DFT results

With B2GP-PLYP-D3(BJ)//ωB97X-D3(BJ), we obtain for the gas-phase dissociation W(O)Et4 → W(O)Et3 + C2H5 (remark: not checked against measurements) a bond strength (BDE, 0 K) of 1.92 eV.